Calculated properties

With PBEsol on HSE06 geometries, we obtain for an O vacancy with 2 N in place of 2 O beside it (charge +5; spin moment 1 μB; 1.4 Å into the amorphous InGaZnO4 from the interface; nearest its centre are O at 1.6 Å, O at 2.1 Å and N at 2.1 Å) in a stack of a-SiO2 on a-InGaZnO4 (remark: atoms' shifts narrowly missed their lab check; one small model of the interface; includes a wider rearrangement of the stack; an unsure alignment; atoms move off their sites; the defect has rebonded away from its first site) an initial-state contribution to the defect-induced O 1s binding-energy shift of an atom 5.0 Å from the defect's center of 0.42 eV.

With PBEsol on HSE06 geometries, we obtain for interstitial H (charge 0; spin moment 1 μB; 1.8 Å into the amorphous SiO2 from the interface; nearest its centre are H at 0.0 Å, Si at 1.5 Å and O at 2.5 Å) in a stack of SiO2 on Si0.5Ge0.5(001) strained to Si (remark: atoms' shifts narrowly missed their lab check; one small model of the interface; the alloy is an ordered stand-in) an initial-state contribution to the defect-induced O 1s binding-energy shift of an atom 2.9 Å from the defect's center of 0.06 eV, an initial-state contribution to the defect-induced Si 2p binding-energy shift of an atom 3.0 Å from the defect's center of 0.13 eV, an initial-state contribution to the defect-induced Si 2p binding-energy shift of an atom 3.2 Å from the defect's center of -0.12 eV, an initial-state contribution to the defect-induced Si 2p binding-energy shift of an atom 3.4 Å from the defect's center of 0.04 eV, a defect-induced initial-state O 1s binding-energy shift averaged over 2 atoms 3.5 Å from the defect center of 0.03 eV and an initial-state contribution to the defect-induced Si 2p binding-energy shift of an atom 3.7 Å from the defect's center of 0.03 eV.

Calculations on an O vacancy with added 2 H (charge +4; 1.0 Å into the amorphous HfO2 from the interface; nearest its centre are O at 1.5 Å, H at 1.6 Å and O at 1.8 Å) in a stack of a-HfO2 on a-InGa3Zn2O8 with PBEsol on HSE06 geometries (remark: atoms' shifts narrowly missed their lab check; one small model of the interface; includes a wider rearrangement of the stack; the passivant doesn't stay bonded at the defect) yield an initial-state contribution to the defect-induced O 1s binding-energy shift of an atom 1.5 Å from the defect's center of 1.54 eV, an initial-state contribution to the defect-induced O 1s binding-energy shift of an atom 1.8 Å from the defect's center of 0.57 eV, an initial-state contribution to the defect-induced Hf 4f binding-energy shift of an atom 2.0 Å from the defect's center of 0.81 eV, an initial-state O 1s core-electron binding energy shift (ΔCEBE) induced by the defect on one atom lying 2.3 Å from its centre, the lower in value of 2 classes at that radius of 0.59 eV, an initial-state O 1s BE shift due to the defect for the atom with the higher of 2 distinct values 2.3 Å from its center of 1.17 eV and an initial-state contribution to the defect-induced Hf 4f binding-energy shift of an atom 2.4 Å from the defect's center of 0.84 eV.

Calculations on interstitial H (charge -1; 3.1 Å into the amorphous ZrO2 from the interface; nearest its centre are H at 0.0 Å, Zr at 2.0 Å and Zr at 2.1 Å) in a stack of a-ZrO2 on a-SiO2 with PBEsol on HSE06 geometries (remark: atoms' shifts narrowly missed their lab check; one small model of the interface) yield an initial-state contribution to the defect-induced O 1s binding-energy shift of an atom 2.7 Å from the defect's center of -0.05 eV, an initial-state contribution to the defect-induced O 1s binding-energy shift of an atom 2.8 Å from the defect's center of -0.11 eV, an initial-state contribution to the defect-induced O 1s binding-energy shift of an atom 3.1 Å from the defect's center of -0.19 eV, a defect-induced initial-state O 1s binding-energy shift averaged over 3 atoms 3.5 Å from the defect center of -0.13 eV, an initial-state contribution to the defect-induced Zr 3d binding-energy shift of an atom 3.7 Å from the defect's center of -0.15 eV and an initial-state contribution to the defect-induced O 1s binding-energy shift of an atom 3.7 Å from the defect's center of -0.22 eV.